Calculated properties

Crystal & Theory & Remark & Reaction energy E$_{rxn}$, non-interacting separate adsorbates [eV] \\
\hline
dissociation step *CH$_{2}$C(C)C(C)CHCHCC → *CH$_{2}$C(C)C(C)CHCHC + *C on the (0001) facet of Ru & r²SCAN+rVV10//rev-vdW-DF2 & not checked against measurements & -0.74 \\
decomposition of surface-bound CHC(O)O to surface-bound CC(O)O and hydrogen adatom on Mo(110) & r²SCAN+rVV10//rev-vdW-DF2 & not checked against measurements & -0.40 \\